Computed values

| compound | symmetry | case | method | remark | result |
|---|---|---|---|---|---|
| Ge(111), with one Br on each top Ge atom | - | etch step Cl2(g) → Cl (on a further Br) + Cl (on a further Ge), with the surface's Ge-Br parted, which frees BrCl (the first reaction of Cl2 near the Ge-Ge back bond of (*Ge)3GeBr), 1.25 nm² cell | rev-vdW-DF2//r²SCAN+rVV10 | r2SCAN+rVV10 missed its lab check on barriers; another bond may react more easily | activation barrier (from the adsorbed state) 1.84 eV; transition-state energy (relative to the separated reactants) 1.68 eV; reverse barrier 2.16 eV; overall barrier (largest rise from any state to a later one) 1.84 eV |
| Q³ α-cristobalite SiO2(101) surface (4.9 SiOH nm⁻²) | - | band of the rock of CH3 bonded to C (mixed with the twist of CH2 bonded to C and Zn; the higher in wavenumber of 2 such; one mode per cell) at the reacting site after the step O-SiMe3* + ZnEt2 → O-ZnEt* + SiMe3Et (earlier: SiMe3(NMe2) binds at O-H and loses NMe2 as HNMe2), 1.6 nm² cell | DFT (PBEsol) | such values missed their lab check in r2SCAN+rVV10; the product may have lower forms | harmonic wavenumber 1195 cm-1 |
| interstitial O beneath the Si-terminated (011) surface of MnP-type RhSi | - | axes b < a < c, the most weakly bound atom of an adsorbed layer of 10.1 O atoms/nm² (8 per cell), with the others left on the surface, most stable site 2.15 to 4.3 Å deep | BEEF-vdW on rescaled rev-vdW-DF2 geometries | the same calculation in rev-vdW-DF2 missed its lab check on pure metals; the layer reconstructs the surface, and other reconstructions may be lower; a whole plane shifted sideways, so it may depend on the slab's size; reference state: metastable, as a structure with a displaced host atom lies over 1 eV lower | energy relative to O on the surface 0.74 eV |
| Al(CH3)3F* + PtF5* → Al(CH3)2F* + Pt(CH3)F5* on Pt(111) | - | - | r²SCAN+rVV10//rev-vdW-DF2 | this method puts whole depositions too far uphill; a bond is so stretched that an adsorbate may be little more than its pieces | reaction energy (each species adsorbed separately) -0.60 eV |
| the reaction Zr(CH2)(CH3)Cp2* → Zr(CH3)Cp2* + CH2* on Al-terminated D023-ZrAl3(110) | - | - | optB88-vdW//rev-vdW-DF2 | the same calculation in rev-vdW-DF2 missed its lab check; the barrier may be too low, as DFT didn't follow the whole path | activation barrier from the adsorbed reactant 1.16 eV |
| incoming N atom adsorbed on Ir(111) with 7.8 CO per nm² already on the surface | - | 1.03 nm² cell | optB88-vdW//rev-vdW-DF2 | the same calculation in rev-vdW-DF2 missed its lab check on clean surfaces | formation energy (against NH3(g) and H2(g)) 0.91 eV; change in adsorption energy from the clean surface (positive if weaker) 0.39 eV |
| wurtzite GaN | P63mc | Fe on Ga's site next to P on N's site, charge -1, spin 2, about Cs symmetry, nucleus: Fe with 3 N at 1.99 to 2.07 Å and 1 P at 2.25 Å, part of the defect and with the most spin | PBEsol on HSE06 geometries | transition-metal guests' couplings missed their lab check; the orbital term is left out, and may be large | isotropic ⁵⁷Fe hyperfine coupling a -8.78 MHz; axial ⁵⁷Fe hyperfine coupling b (A∥ = a + 2b) 4.86 MHz |
| the reaction Ta(CH3)3Cl2* → Ta(CH3)3Cl* + Cl* on Al-terminated Al3Ta(110) precovered with 17.2 H per nm² | - | 1.4 nm² cell | r²SCAN+rVV10//rev-vdW-DF2 | the same calculation in rev-vdW-DF2 missed its lab check on clean surfaces' barriers; the surface itself rearranges; the layer rearranges into a higher form than its reference, and a lower one may exist; the barrier may be too high, as the path starts above the reactants' lowest state; the search may have missed a lower arrangement of the layer; may include a further rebuilding of the surface | activation barrier from the adsorbed reactant 1.00 eV |
| single Ru adatom at a B step (with a triangular microfacet) of Ru(0001), with Ni in every third edge site | - | - | DFT (PBEsol) | the same calculation in r2SCAN+rVV10 missed its lab check on barriers; functionals disagree on its spin; the added element's arrangement is assumed | barrier for descending the step by a hop, from its upper edge 0.678 eV; Ehrlich-Schwoebel barrier by a hop (descent saddle less terrace saddle) 0.231 eV |
| alpha-arsenic(III) telluride | No. 12 | Sc replacing As (ScAs), on the 4i site with 6 Te neighbours at a mean 2.87 Å | r²SCAN+rVV10 | this charge state isn't settled | distance from the Sc atom to its nearest neighbour, Te (charge 0) 2.84 Å; displacement of the Sc atom from the lattice site (charge 0) 0.11 Å |
| rutile stannic oxide | No. 136 | Zn replacing Sn (ZnSn), net spin 3 μB at charge +1 and 2 μB at charge 0 | HSE06 hybrid DFT | the same atoms are lower as another defect; such energies were too low in their lab check | vertical emission energy if radiative (electron capture at charge +1) 1.26 eV; vertical photoionization energy (hole release from charge +1) 1.60 eV |
| low-density amorphous InGaZnO4 (mass density 5.24 g/cm³) containing an H_i defect | - | 168-atom sample no. 1 | r²SCAN + transition-state theory | a learned potential made the glass; the activation energy is too high, to judge by measurements | log10 of the defect's diffusivity in cm²/s (charge +1, at 100 °C) -18.0; log10 of the defect's diffusivity in cm²/s (charge +1, at 200 °C) -14.6; log10 of the defect's diffusivity in cm²/s (charge +1, at 300 °C) -12.3; log10 of the defect's diffusivity in cm²/s (charge +1, at 400 °C) -10.7 |
| reaction HCOOH* → HCO* + OH* on Rh(211) precovered with 1.7 (MeCp) per nm² | - | 1.78 nm² cell | harmonic transition-state theory on r²SCAN+rVV10//rev-vdW-DF2 | the same calculation in rev-vdW-DF2 missed its lab check on clean surfaces' barriers; the layer rearranges into a lower form than its reference; the layer has a lower arrangement that the search missed; the slab's lower magnetic state isn't used | log10 of the backward rate constant in s⁻¹ (300 °C, per site at unit coverages) 2.0 |
| AlAs (F-43m) at 6.25% Cd occupancy of the Al site (1.4×10²¹ Cd atoms per cm³) | - | periodic array of neutral dopants, at the undoped r2SCAN lattice, no spin-orbit coupling | r2SCAN meta-GGA | not checked against measurements | shift on doping of the lowest level into which the valence band edge splits -0.538 eV; spectral weight of the lowest level into which the valence band edge splits 14 %; shift on doping of the second-lowest level into which the valence band edge splits 0.201 eV; spectral weight of the second-lowest level into which the valence band edge splits 82 % |
| paratellurite (tellurium(IV) oxide) | - | Ir replacing Te (IrTe) | HSE06 hybrid DFT | - | distance from the Ir atom to its nearest neighbour, O (charge -1) 1.93 Å; displacement of the Ir atom from the lattice site (charge -1) 0.23 Å; distance from the Ir atom to its nearest neighbour, O (charge -2) 1.95 Å; displacement of the Ir atom from the lattice site (charge -2) 0.67 Å; distance from the Ir atom to its nearest neighbour, O (charge -3) 2.05 Å; displacement of the Ir atom from the lattice site (charge -3) 0.71 Å |
| cubic ZrN (zirconium mononitride) | No. 225 | isolated [110] nanowire with a diameter of 1.07 nm, made, 24 atoms per repeat, as Zr12N12 | RPBE on rescaled r²SCAN geometries | this method missed its lab check on elements' work functions | work function 3.53 eV |
| indium gallium oxide (amorphous, 1 In per 1 Ga) | - | In atom (bonded to 5 O; 3.74 Å from the defect) at an O vacancy (charge +2; the missing O was bonded to 2 In and 1 Ga; nearest metals In at 2.3 Å, In at 2.4 Å, Ga at 3.3 Å, In at 3.4 Å and In at 3.6 Å) | HSE06 on r²SCAN geometries | such values missed their lab check, which had only other elements; a learned potential made the glass | quadrupole coupling C_Q of ¹¹⁵In 140 MHz |
| Si0.5Ge0.5(100)-(2×1), with one H on each dimer atom | - | etch step (*Ge)(*Si)(*SiH)GeF + HF(g) → (*Ge)(*Si)GeF2 + *SiH2 (HF breaking the Ge-Si dimer bond), at the Ge that starts bonded to F at 1.77, Si at 2.40, Si at 2.46 and Ge at 2.44 Å, whose 2.46 Å bond breaks, 1.22 nm² cell | r²SCAN+rVV10 | this method missed its lab check on barriers; one random arrangement of the alloy | activation barrier (from the adsorbed state) 1.61 eV; transition-state energy (relative to the separated reactants) 1.03 eV; reverse barrier 1.83 eV |
| H interstitial in an amorphous Sn-Zn mixed oxide (Sn:Zn = 2:1 by moles of metal) | - | - | HSE06 hybrid DFT | a learned potential made the glass; not checked against measurements; the RPA puts such levels lower in energy; some of its traps are shallow in r2SCAN, and may ionise in a larger cell | standard deviation over sites of the transition level (+1/-1) 0.36 eV; standard deviation over sites of the transition level (+1/-1, after any downhill hop at each charge) 0.31 eV |
| indium zinc oxide (amorphous, 2 In per 1 Zn) | - | O atom (neighbours In at 2.13 Å (which has 6 O), In at 2.13 Å (4 O), In at 2.17 Å (5 O), In at 2.39 Å (6 O); 2.36 Å from the defect) at an O vacancy (charge 0; the missing O was bonded to 3 In; nearest metals In at 1.6 Å, In at 2.0 Å, In at 2.1 Å, Zn at 3.6 Å and Zn at 3.6 Å) | r2SCAN meta-GGA | not checked against measurements; a learned potential made the glass; with the core hole its sign may differ | initial-state O 1s binding-energy shift (relative to its element's mean in the defect-free film) 0.35 eV; initial-state O 1s binding-energy shift (relative to the same atom without the defect) 0.55 eV |
| hydroxylated monoclinic HfO2(-111), with 2.3 terminal OH and 2.3 bridging OH per nm² | - | reaction O-H* + O-Mg(C5H5)* → (O)2Mg* + CpH (later ligand exchange; following O-H* + MgCp2 → O-Mg(C5H5)* + CpH; the grafted Mg is bonded to two O and one OH of the surface), 1.31 nm² cell | transition-state theory on rev-vdW-DF2//r²SCAN+rVV10 | r2SCAN+rVV10 missed its lab check on barriers; the products lie above the transition state | log10 of the rate constant of crossing the barrier in s⁻¹ (100 °C) -1.1; log10 of the rate constant of crossing the barrier in s⁻¹ (200 °C) 1.7; log10 of the rate constant of crossing the barrier in s⁻¹ (300 °C) 3.5; log10 of the rate constant of crossing the barrier in s⁻¹ (400 °C) 4.8 |
| interstitial H in amorphous In-Al oxide (In:Al = 2:1) | - | Fermi level at the conduction band minimum, against ½H2 | r2SCAN meta-GGA | a learned potential made the glass; not checked against measurements; some of its traps are shallow in r2SCAN, and may ionise in a larger cell | standard deviation over sites of the formation energy (charge -1) 0.35 eV |
| α-quartz GeO2 | P3121 | N on O's site next to interstitial H, charge 0, C1 symmetry, atom: the defect's H, with 1 N as neighbours | r2SCAN meta-GGA | - | on-site force constant (stiffest axis, with all other atoms held) 40.5 eV/Å²; on-site force constant (middle axis, with all other atoms held) 5.04 eV/Å²; on-site force constant (softest axis, with all other atoms held) 1.21 eV/Å²; harmonic zero-point energy with H less that with D 89 meV |
| an O vacancy in amorphous In-Ga oxide (In:Ga = 3:1) | - | 180-atom sample no. 2 | HISS | a learned potential made the glass; not checked against measurements | long-range migration barrier from the deepest site (charge +2) 1.89 eV |